First-principles data

formula & space group & method & remark & formation enthalpy [eV per atom] \\
\hline
Y8O3N & C222 & DFT (PBEsol) & - & -1.82 \\
Sn5CdSe6 & C2/m & DFT (PBEsol) & - & -0.44 \\
Y3Cu2In3 & P-62m & hybrid DFT (HSE06) & doubtful: it includes the strain energy of another functional's geometry & -0.49 \\
VCr2Pd & Ama2 & DFT (r2SCAN) & doubtful & 0.13 \\
Ba2Sr2Bi2S & I4/mmm & DFT (LDA) & - & -1.35 \\
ZrCuSn & P-6m2 & PET-MAD-S 1.6 (machine-learned potential) & - & -0.38 \\
ordered Sr0.5Ca0.5Ga & Amm2 & vdW-DF3-opt1 & doubtful: it includes the strain energy of another functional's geometry & -0.48 \\
AgPtAu2Al4 & P2_1 & AM05 & doubtful: it includes the strain energy of another functional's geometry & -0.43 \\
ZrNb2CN2 & P-3m1 & hybrid DFT (HSE06) & doubtful: it includes the strain energy of another functional's geometry & -1.21 \\
Zn4RuO6 & R-3c & SevenNet-l3i5 (machine-learned potential) & - & -1.03 \\
ScZr2Bi & Cmcm & N12 & doubtful: it includes the strain energy of another functional's geometry & -0.37 \\
ordered Cd0.4Hg0.6Se0.2Te0.8 & C2 & DFT (r2SCAN) & - & -0.36 \\